Computed values

monoclinic ZnAs2(100)/rhombohedral SbI3(01-12) interface by r²SCAN+rVV10 with HSE06 band edges => valence band lineup (ZnAs2 measured from SbI3) 1.25 eV, conduction band lineup (ZnAs2 measured from SbI3) -0.06 eV
largely disordered W3Ba/a-Al2O3, with 7 O/nm² at the interface by r2SCAN meta-GGA (remark: a learned potential made the glass; this method failed its lab check) => effective work function (EWF) 2.970 eV
Bi(0001)/Li3PO4(010) interface by r²SCAN+rVV10 => interfacial distance 2.95 angstrom
In(101)/β-silicon nitride-structured Si3N4(10−10) interface by r²SCAN+rVV10 with HSE06 band edges => Schottky barrier Φ_n 2.76 eV
Si(110)/CoSi2(110) heterointerface with As atoms occupying Si sites, 0.8×10¹⁴ cm⁻² by r2SCAN meta-GGA (remark: an idealized interface; this method failed its lab check) => dopant-induced shift of the electron Schottky barrier -0.08 eV
C2/m TiO(20-1) on F-43m InAs(110) by r²SCAN+rVV10 => d_min (film–substrate) 2.50 angstrom, dipole-induced potential shift at the interface -1.81 eV
ScZn12/4H-SiC(0001) by r²SCAN with HSE06 band edges (remark: this method failed its lab check) => Schottky barrier Φ_n 1.53 eV, Schottky barrier Φ_p 1.60 eV
cubic GaP(110)/rhombohedral LaAlO3(10-14) interface by r²SCAN+rVV10 with HSE06 band edges => valence band lineup (GaP measured from LaAlO3) 3.46 eV, conduction band lineup (GaP measured from LaAlO3) 0.43 eV
HgxCd1−xS (x = 0.1875)/HgxCd1−xS (x = 0.375) heterojunction, strained to InP (001) by HSE06 with spin–orbit coupling => conduction band lineup (Hg0.375Cd0.625S measured from Hg0.1875Cd0.8125S) -0.217 eV, valence band lineup (Hg0.1875Cd0.8125S measured from Hg0.375Cd0.625S) -0.140 eV, computed E_g(Hg0.1875Cd0.8125S) 1.727 eV, computed E_g(Hg0.375Cd0.625S) 1.370 eV
molybdenum replacing nickel at the NiSi0.5Ge0.5(010)-on-Si0.5Ge0.5(001) interface, 1.62×10¹⁴ cm⁻² by r2SCAN meta-GGA (remark: an idealized interface; this method failed its lab check) => substitutional impurity energy on the nickel site in the second atomic plane of NiSi0.5Ge0.5, referenced to the principal interface site 0.00 eV, energy relative to the main interface site (Ni site, third atomic layer of NiSi0.5Ge0.5) 0.19 eV, energy difference ΔE (Ni site in the bulk-like region of NiSi0.5Ge0.5 minus main interfacial site) 0.31 eV
TiB2/BP(110) by r²SCAN with HSE06 band edges (remark: this method failed a lab check: a barrier's change between two contacts on one III–V crystal; this method failed a lab check: a barrier's change between two nitrides or other such compounds on Si or Ge) => Schottky barrier Φ_n 1.19 eV, Schottky barrier Φ_p 0.75 eV
monoclinic Ta2Te3(20-1) contact on monoclinic La2Si2O7(001) by r²SCAN+rVV10 with HSE06 band edges (remark: this method failed a lab check: a barrier's change between two metals on one substrate) => Schottky barrier Φ_n 4.66 eV, Schottky barrier Φ_p 2.29 eV
Co3Sc/a-SiO2 by r²SCAN with HSE06 band edges (remark: a learned potential made the glass; doubtful) => Schottky barrier Φ_p 5.652 eV
In0.3125Al0.6875N/Al0.375Ga0.625N on GaN(0001) by HSE06 with spin–orbit coupling => conduction band lineup (Al0.375Ga0.625N measured from In0.3125Al0.6875N) 0.627 eV, computed E_g(In0.3125Al0.6875N) 2.908 eV, computed E_g(Al0.375Ga0.625N) 3.881 eV
tetragonal Ba2ZrO4(001) on a stannite Cu2CdGeTe4(001) substrate by r²SCAN+rVV10 => work per unit area to separate the interface into two free surfaces 0.77 J/m², d_min (film–substrate) 1.90 angstrom, dipole-induced potential shift at the interface -1.87 eV
crystalline Ti3MoN4/a-HfO2, with 4.5 O/nm² at the interface by r2SCAN meta-GGA (remark: a learned potential made the glass; this method failed its lab check) => effective work function (EWF) 5.110 eV
cubic BN(110) on an orthorhombic PbZrO3(100) substrate by r²SCAN+rVV10 => work per unit area to separate the interface into two free surfaces 0.64 J/m², d_min (film–substrate) 1.42 angstrom, dipole-induced potential shift at the interface 0.63 eV
Au(111)/AlF3(11−20) interface by r²SCAN+rVV10 => interfacial distance 2.91 angstrom
rhombohedral Ti2O3(01-12) contact on orthorhombic Ag2O3(010) by r²SCAN+rVV10 with HSE06 band edges (remark: this method failed a lab check: a barrier's change between two metals on one substrate) => Schottky barrier Φ_n 0.23 eV, Schottky barrier Φ_p 1.47 eV
P63mc InN(11-20) on P-4m2 Ga2AsP(100) [zincblende (110)] by r²SCAN+rVV10 => work per unit area to separate the interface into two free surfaces 1.30 J/m², d_min (film–substrate) 1.77 angstrom, dipole-induced potential shift at the interface -0.43 eV
ZrW2/AlAs(001) by r2SCAN meta-GGA => interface energy 0.51 J/m²
InxGa1−xP (x = 0.3125)/GaP heterojunction, strained to GaP (001) by HSE06 with spin–orbit coupling => conduction band lineup (GaP measured from In0.3125Ga0.6875P) 0.080 eV, valence band lineup (In0.3125Ga0.6875P measured from GaP) 0.161 eV, computed E_g(In0.3125Ga0.6875P) 1.977 eV, computed E_g(GaP) 2.218 eV
a-Sc0.6Si0.4O1.7/4H-SiC gate stack by r²SCAN with hybrid band edges (remark: a learned potential made the glass; this method failed a lab check: barrier for electrons) => conduction band lineup (Sc0.6Si0.4O1.7 measured from 4H-SiC) 1.408 eV
WC-type MoP(0001) on a monoclinic Y2MoO6(110) substrate by r²SCAN+rVV10 (remark: this method failed a lab check: work of separation) => work per unit area to separate the interface into two free surfaces 1.96 J/m²